DFT results

| Formula | Symmetry | System | Functional | Remark | Surface energy per unit area [J/m^2] | experiment |
|---|---|---|---|---|---|---|
| WMo2(0001) surface | P-3m1, #164 | 13.6 Å slab | EAM (force field) | - | 2.9 | - |
| Heusler Ni2MnIn(110) surface | - | 6.3 Å slab | MACE-MPA-0 (machine-learned potential) | - | 1.3 | - |
| AuAg2(10-11) surface | P-3m1, #164 | 12.0 Å slab | PBEsol | - | 1.2 | - |
| β-Si3N4(0001) surface | - | 5.9 Å slab | PBE | - | 2.6 | Si3N4 (phase not stated): mean surface energy = 1.8 J/m² (clean powder) |
| Ca3S2Se(11-20) surface | P-6m2, #187 | 6.0 Å slab | PBEsol | - | 0.9 | - |
| wurtzite BP(10-10) surface | P63mc, #186 | 11.0 Å slab | PBE+D4 | doubtful: it includes the strain energy of another functional's geometry | 1.9 | - |
| ordered Mg0.6Zn0.4O(110) surface | I4/mmm, #139 | 8.6 Å slab | MACE-MPA-0 (machine-learned potential) | - | 0.7 | - |
| CoPtAl2(110) surface | P4/mmm, #123 | 8.5 Å slab | LDA | doubtful: it includes the strain energy of another functional's geometry | 1.9 | - |
| Au2Ag(0001) surface | P-3m1, #164 | 7.0 Å slab | PBEsol+D3(BJ) | - | 1.6 | - |
| Ga2NP(11-20) surface | P3m1, #156 | 7.0 Å slab | PBEsol | - | 0.4 | - |
| zinc-blende CdTe(110) surface | - | 13.8 Å slab | PBEsol | - | 0.3 | - |
| nickeline (NiAs) | P63/mmc, #194 | (11-20) face, 5.5 Å slab | PBEsol | doubtful: it includes the strain energy of another functional's geometry | 1.2 | - |
| ZrTa4C5(010) surface | Immm, #71 | 9.0 Å slab | PBE | - | 1.5 | - |
| ordered Ge0.5Si0.5O2(001) surface | P21, #4 | 21.4 Å slab | PET-MAD-S 1.6 (machine-learned potential) | - | 1.7 | - |
| MoC | F-43m | (110) surface, 8.2 Å film | PBE | doubtful: it includes the strain energy of another functional's geometry | 1.8 | - |
| B3 AlAs(110) surface | - | 14.2 Å slab | SCAN | doubtful: it includes the strain energy of another functional's geometry | 0.9 | - |